DFT results

Crystal	Symmetry	Theory	Remark	Mixing enthalpy with respect to Pm Ni8GeSi3 and Pm Pt8GeSi3 [meV atom⁻¹]
monoclinic Ni2Pt6GeSi3	Pm	revTPSS	doubtful: it includes the strain energy of another functional's geometry	39.59